Calculated properties

Q: What does r2SCAN+U give for IrFeTlO₆ (P312, trigonal)?
A: The electric field gradient Vzz at Ir is 3.01 ×10²¹ V/m² and the asymmetry parameter of the electric field gradient at Ir is 0.75.

Q: What does HSE06 + spin-orbit coupling give for free carriers (electrons) in ordered PbZr₀.₅Ti₀.₅O₃ (I4mm, tetragonal)?
A: The S (600 K, doping 1e+18 cm⁻³) is -454 μV K⁻¹, the S (600 K, doping 1e+19 cm⁻³) is -261 μV K⁻¹, the S (600 K, doping 1e+20 cm⁻³) is -108 μV K⁻¹ and the S (600 K, doping 1e+21 cm⁻³) is -80 μV K⁻¹.

Task: estimate the r2SCAN with HSE06 band edges result for praseodymium on the barium site in Hf₂BaO₅ (C2/m, monoclinic) (4i site at (0.15, 0, 0.5), under the growth conditions most favorable for the defect) (remark: further charges may be stable).
Answer: formation energy (EF = Eg/2) -1.40 eV

Task: estimate the r2SCAN + spin-orbit coupling result for PtCr₂MoN (P4/mmm, tetragonal).
Answer: Cr orbital moment for magnetization along the a axis 0.016 μB

Task: estimate the r2SCAN + spin-orbit coupling result for Y2MnCo (Amm2).
Answer: Mn orbital moment for magnetization along the a axis 0.006 μB and Mn orbital magnetic moment (spin quantization axis along b) 0.014 μB

Task: estimate the GW (G₀W₀@HSE06) result for LaCuZnP2 (P3m1).
Answer: calculated E_gap 0.59 eV

Task: estimate the r2SCAN with HSE06 band edges result for gadolinium on the hafnium site in HfO₂ (Pca2₁, orthorhombic) (in the growth environment that most promotes this defect).
Answer: formation energy (EF = Eg/2) -0.22 eV

Q: What does r2SCAN with HSE06 band edges give for aluminum on the germanium site in scheelite-type ZrGeO₄ (in the growth environment that most promotes this defect)?
A: The formation energy at the VBM for charge state 0 is 1.95 eV and the formation energy at the VBM for charge state -1 is 2.99 eV.

Q: What does r2SCAN with HSE06 band edges give for interstitial N in Ca4SiN4 (P21/c) (in the growth that favours it most) (remark: further charges may be stable)?
A: The formation energy at the VBM for charge state +3 is 0.17 eV and the formation energy at the VBM for charge state +2 is 0.19 eV.

Task: estimate the r²SCAN result for NiCoW (Imm2, orthorhombic).
Answer: Néel temperature 77 K, molecular-field ordering temperature 120 K, θCW -108 K, magnon band width 88 meV, maximum spin-wave velocity 30 km/s and minimum spin-wave velocity 22 km/s

Q: What does r2SCAN+rVV10 with HSE06 band edges give for Fddd TiSi2(001) on Fm-3m PbF2(111) (remark: this method failed a lab check: a barrier's change between two metals on one substrate)?
A: The Schottky barrier Φn is 1.10 eV.

Task: estimate the r2SCAN with HSE06 band edges result for molybdenum on the vanadium site in wolframite-type VInO₄ (P2/c, monoclinic) (remark: further charges may be stable).
Answer: E_CBM - E(0/+) 0.29 eV